Simulation summary

Compound, System, Functional, Remark, Charge state stable throughout the band gap of GaAs [e]
As dangling bond (backed by two Ga and one Al) with Se in place of the As near the interface of Al2O3 on As-terminated GaAs(001), "GaAs side of interface 2 with Al2O3 (lower GaAs(001) face, As-terminated), distance 1.0 Å", HISS, one site in one model; shallow levels aren't counted, 0.00